1. the reaction RuO(dmbd)* → Ru(dmbd)* + O* on Ru(10-15), dmbd: 2,3-dimethylbutadiene: r2SCAN+rVV10//rev-vdW-DF2 (remark: the same calculation in rev-vdW-DF2 missed its lab check; the barrier may be too low, as DFT didn't follow the whole path) activation energy from the adsorbed reactant 0.46 eV
2. single gas-phase pair of neutral S and Kr atoms, energies in the center-of-mass system, collision at zero impact parameter, lowest state found: scalar-relativistic CCSD(T) (remark: not checked against measurements) minimum interatomic separation R_min in a collision at 1 eV 2.455 Å, minimum interatomic separation R_min in a collision at 3 eV 1.875 Å, minimum interatomic separation R_min in a collision at 10 eV 1.581 Å, minimum interatomic separation R_min in a collision at 30 eV 1.326 Å, minimum interatomic separation R_min in a collision at 100 eV 1.041 Å, minimum interatomic separation R_min in a collision at 300 eV 0.766 Å